First-principles data

Task: estimate the DFT-PBEsol result for Nb at the Σ7 symmetric tilt grain boundary of bcc Mo with boundary plane (321) and tilt axis [$\bar{1}$11] (1 solute atom per 0.93 nm²) (remark: the same calculation in r2SCAN missed its lab check).
Answer: impurity segregation energy from substitutional solution in bulk molybdenum, energetically most favourable site (negative if bound) -0.26 eV